Calculated properties

a 2-atom Sb cluster on bare tetragonal W2N(001), of the β-Mo2N type, lowest form found, unreacted with the surface; r2SCAN+rVV10 (remark: this method missed its lab check; the slab's magnetism may be an artefact; the surface is metastable, as it has a lower form); cluster binding energy per atom vs. separated adatoms on the surface (positive = bound): -1.15 eV; E_detach (one atom to an isolated adatom): -2.30 eV; binding energy per atom relative to free atoms (positive = bound): 3.96 eV
Ni_3/NH-TiN(111) (full NH layer on the next N sites), most stable structure located, not reacted with the substrate; r2SCAN+rVV10 (remark: this method missed its lab check; an idealized termination); cluster binding energy per atom vs. separated adatoms on the surface (positive = bound): 0.43 eV; excess energy per atom relative to the bulk metal: 1.45 eV; binding energy per atom relative to free atoms (positive = bound): 3.40 eV
Fe_6 on graphene, most stable structure located, not reacted with the substrate; DFT (PBEsol) (remark: the same calculation in r2SCAN+rVV10 missed its lab check); cluster binding energy per atom vs. separated adatoms on the surface (positive = bound): 1.83 eV; E_detach (one atom to an isolated adatom): 2.66 eV; excess energy per atom relative to the bulk metal: 2.37 eV; binding energy per atom relative to free atoms (positive = bound): 3.28 eV; reaction energy for dissociation into adsorbed fragments of 4 and 2 atoms: 3.51 eV; reaction energy for dissociation into adsorbed fragments of 3 and 3 atoms: 3.53 eV
Mo_3 cluster on the clean W-terminated WC(0001) surface, most stable structure located, not reacted with the substrate; DFT (PBEsol) (remark: the same calculation in r2SCAN+rVV10 missed its lab check); cluster binding energy per atom vs. separated adatoms on the surface (positive = bound): 0.35 eV; E_detach (one atom to an isolated adatom): 0.72 eV; excess energy per atom relative to the bulk metal: 1.16 eV; binding energy per atom relative to free atoms (positive = bound): 5.96 eV
Ir_4/SiO₂(101) (α-cristobalite, 2.4 OSiMe3 nm⁻², 2.4 OH nm⁻²), most stable structure located, not reacted with the substrate; rev-vdW-DF2 (remark: the same calculation in r2SCAN+rVV10 missed its lab check; may include a change of the surface itself; an atom lies within the surface; rests on an intact structure that is metastable against reacting with the surface; the flat form isn't level); cluster binding energy per atom vs. separated adatoms on the surface (positive = bound): 2.16 eV; E_detach (one atom to an isolated adatom): 3.09 eV; excess energy per atom relative to the bulk metal: 3.59 eV; binding energy per atom relative to free atoms (positive = bound): 4.12 eV; reaction energy for dissociation into adsorbed fragments of 2 and 2 atoms: 4.37 eV
5-atom Ta cluster on bare θ-TaN(0001), ending in Ta, most stable structure located, not reacted with the substrate; RPBE (remark: the same calculation in r2SCAN+rVV10 missed its lab check); cluster binding energy per atom vs. separated adatoms on the surface (positive = bound): 0.70 eV; E_detach (one atom to an isolated adatom): 0.90 eV; excess energy per atom relative to the bulk metal: 0.59 eV; binding energy per atom relative to free atoms (positive = bound): 6.88 eV; reaction energy for dissociation into adsorbed fragments of 3 and 2 atoms: 0.88 eV
Sn5 cluster adsorbed on clean alpha-Al₂O₃(0001), most stable structure located, not reacted with the substrate; DFT (PBEsol) (remark: the same calculation in r2SCAN+rVV10 missed its lab check; the flat form isn't level); cluster binding energy per atom vs. separated adatoms on the surface (positive = bound): 1.13 eV; E_detach (one atom to an isolated adatom): 1.24 eV; reaction energy for dissociation into adsorbed fragments of 3 and 2 atoms: 1.65 eV
Co cluster with 5 atoms on Rh(111), most stable structure located, not reacted with the substrate; DFT (PBEsol) (remark: the same calculation in r2SCAN+rVV10 missed its lab check); cluster binding energy per atom vs. separated adatoms on the surface (positive = bound): 0.62 eV; E_detach (one atom to an isolated adatom): 0.99 eV; excess energy per atom relative to the bulk metal: 0.80 eV; binding energy per atom relative to free atoms (positive = bound): 5.02 eV; reaction energy for dissociation into adsorbed fragments of 3 and 2 atoms: 1.24 eV
a 4-atom Au cluster on Ta(110), lowest form found, unreacted with the surface; DFT (PBEsol) (remark: the same calculation in r2SCAN+rVV10 missed its lab check); cluster binding energy per atom vs. separated adatoms on the surface (positive = bound): 0.01 eV; E_detach (one atom to an isolated adatom): 0.05 eV; excess energy per atom relative to the bulk metal: -0.86 eV; binding energy per atom relative to free atoms (positive = bound): 4.59 eV; reaction energy for dissociation into adsorbed fragments of 2 and 2 atoms: 0.12 eV
a 6-atom W cluster on Al(111), lowest form found, unreacted with the surface; r2SCAN+rVV10 (remark: this method missed its lab check; rests on an intact structure that is metastable against reacting with the surface); cluster binding energy per atom vs. separated adatoms on the surface (positive = bound): 2.26 eV; E_detach (one atom to an isolated adatom): 2.99 eV; excess energy per atom relative to the bulk metal: 2.44 eV; binding energy per atom relative to free atoms (positive = bound): 5.92 eV; reaction energy for dissociation into adsorbed fragments of 3 and 3 atoms: 2.67 eV
a 2-atom Ir cluster on monolayer 1T-HfS2, lowest form found, including any reaction with the surface; rev-vdW-DF2 (remark: the same calculation in r2SCAN+rVV10 missed its lab check; it reacts with the surface, and a lower structure may well be missing); cluster binding energy per atom vs. separated adatoms on the surface (positive = bound): 1.07 eV; excess energy per atom relative to the bulk metal: 1.38 eV; binding energy per atom relative to free atoms (positive = bound): 6.33 eV
Cu cluster with 6 atoms on Ir(111), most stable structure located, not reacted with the substrate; DFT (PBEsol) (remark: the same calculation in r2SCAN+rVV10 missed its lab check); cluster binding energy per atom vs. separated adatoms on the surface (positive = bound): 0.30 eV; E_detach (one atom to an isolated adatom): 0.44 eV; excess energy per atom relative to the bulk metal: 0.19 eV; binding energy per atom relative to free atoms (positive = bound): 3.89 eV; reaction energy for dissociation into adsorbed fragments of 4 and 2 atoms: 0.73 eV; reaction energy for dissociation into adsorbed fragments of 3 and 3 atoms: 0.63 eV
Mo_4/β-Si₃N₄(0001) (bare surface), most stable structure located, not reacted with the substrate; DFT (PBEsol) (remark: the same calculation in r2SCAN+rVV10 missed its lab check; an atom lies within the surface; the surface is metastable, as it has a lower form); cluster binding energy per atom vs. separated adatoms on the surface (positive = bound): 0.18 eV; E_detach (one atom to an isolated adatom): 0.12 eV; excess energy per atom relative to the bulk metal: 0.93 eV; binding energy per atom relative to free atoms (positive = bound): 6.19 eV; reaction energy for dissociation into adsorbed fragments of 2 and 2 atoms: -1.32 eV
Al cluster with 4 atoms on Cu(100), most stable structure located, not reacted with the substrate; RPBE (remark: the same calculation in r2SCAN+rVV10 missed its lab check; a larger cell may hold a lower, longer shape); cluster binding energy per atom vs. separated adatoms on the surface (positive = bound): 0.23 eV; E_detach (one atom to an isolated adatom): 0.49 eV; excess energy per atom relative to the bulk metal: -0.11 eV; binding energy per atom relative to free atoms (positive = bound): 3.27 eV; reaction energy for dissociation into adsorbed fragments of 2 and 2 atoms: 0.62 eV
3-atom Cu nanocluster on the Ge(100)-(2×1) surface whose dimer atoms are each terminated by one H, most stable structure located, not reacted with the substrate; r2SCAN+rVV10 (remark: this method missed its lab check; an atom lies within the surface; includes the cost of raising sunken adatoms to the surface; rests on an intact structure that is metastable against reacting with the surface; the flat form isn't level); cluster binding energy per atom vs. separated adatoms on the surface (positive = bound): 0.60 eV; E_detach (one atom to an isolated adatom): 0.91 eV
Cu_5 cluster supported on bare rutile TiO₂(110), most stable structure located, not reacted with the substrate; r2SCAN+rVV10 (remark: this method missed its lab check; depends on the slab's thickness); cluster binding energy per atom vs. separated adatoms on the surface (positive = bound): 0.80 eV; E_detach (one atom to an isolated adatom): 1.67 eV; excess energy per atom relative to the bulk metal: 1.23 eV; binding energy per atom relative to free atoms (positive = bound): 2.90 eV; reaction energy for dissociation into adsorbed fragments of 3 and 2 atoms: 1.49 eV
copper cluster (n = 6) on a monolayer WS₂ support, most stable structure located, not reacted with the substrate; DFT (PBEsol) (remark: the same calculation in r2SCAN+rVV10 missed its lab check); cluster binding energy per atom vs. separated adatoms on the surface (positive = bound): 1.10 eV; E_detach (one atom to an isolated adatom): 1.98 eV; excess energy per atom relative to the bulk metal: 1.46 eV; binding energy per atom relative to free atoms (positive = bound): 2.62 eV; reaction energy for dissociation into adsorbed fragments of 4 and 2 atoms: 2.52 eV; reaction energy for dissociation into adsorbed fragments of 3 and 3 atoms: 2.88 eV
6-atom Cu cluster on bare hexagonal La2O3(0001), most stable structure located, not reacted with the substrate; rev-vdW-DF2 (remark: the same calculation in r2SCAN+rVV10 missed its lab check); cluster binding energy per atom vs. separated adatoms on the surface (positive = bound): 1.38 eV; E_detach (one atom to an isolated adatom): 2.11 eV; excess energy per atom relative to the bulk metal: 1.14 eV; binding energy per atom relative to free atoms (positive = bound): 2.46 eV; reaction energy for dissociation into adsorbed fragments of 4 and 2 atoms: 1.85 eV; reaction energy for dissociation into adsorbed fragments of 3 and 3 atoms: 2.49 eV
a 3-atom Au cluster on Ru(0001), lowest form found, unreacted with the surface; RPBE (remark: the same calculation in r2SCAN+rVV10 missed its lab check); cluster binding energy per atom vs. separated adatoms on the surface (positive = bound): 0.02 eV; E_detach (one atom to an isolated adatom): 0.07 eV; excess energy per atom relative to the bulk metal: -0.31 eV; binding energy per atom relative to free atoms (positive = bound): 2.77 eV
a 2-atom W cluster on bare bixbyite In2O3(111), lowest form found, including any reaction with the surface; HSE06+D3(BJ)//r2SCAN+rVV10 (remark: the same calculation in r2SCAN+rVV10 missed its lab check; it reacts with the surface, and a lower structure may well be missing; the program warned about an electronic state); cluster binding energy per atom vs. separated adatoms on the surface (positive = bound): -0.05 eV; binding energy per atom relative to free atoms (positive = bound): 6.60 eV
a 4-atom Sn cluster on Si(111), with one H on each top Si atom, lowest form found, unreacted with the surface; DFT (PBEsol) (remark: the same calculation in r2SCAN+rVV10 missed its lab check; rests on an intact structure that is metastable against reacting with the surface; the flat form isn't level); cluster binding energy per atom vs. separated adatoms on the surface (positive = bound): 1.58 eV; E_detach (one atom to an isolated adatom): 2.36 eV; reaction energy for dissociation into adsorbed fragments of 2 and 2 atoms: 2.67 eV
platinum cluster (n = 4) on a monolayer WSe₂ support, most stable structure located, not reacted with the substrate; HSE06+D3(BJ)//r2SCAN+rVV10 (remark: the same calculation in r2SCAN+rVV10 missed its lab check); cluster binding energy per atom vs. separated adatoms on the surface (positive = bound): 0.88 eV; binding energy per atom relative to free atoms (positive = bound): 3.57 eV; reaction energy for dissociation into adsorbed fragments of 2 and 2 atoms: 2.97 eV
Mo cluster with 3 atoms on W(110), most stable structure located, not reacted with the substrate; r2SCAN+rVV10 (remark: this method missed its lab check); cluster binding energy per atom vs. separated adatoms on the surface (positive = bound): 0.15 eV; E_detach (one atom to an isolated adatom): 0.30 eV; excess energy per atom relative to the bulk metal: 0.60 eV; binding energy per atom relative to free atoms (positive = bound): 5.39 eV
cluster of 4 tungsten atoms on a bare (10-10)-oriented wurtzite ZnO substrate, most stable structure located, not reacted with the substrate; HSE06+D3(BJ)//r2SCAN+rVV10 (remark: the same calculation in r2SCAN+rVV10 missed its lab check; rests on an intact structure that is metastable against reacting with the surface; the program warned about an electronic state); cluster binding energy per atom vs. separated adatoms on the surface (positive = bound): 2.18 eV; binding energy per atom relative to free atoms (positive = bound): 4.92 eV; reaction energy for dissociation into adsorbed fragments of 2 and 2 atoms: 2.80 eV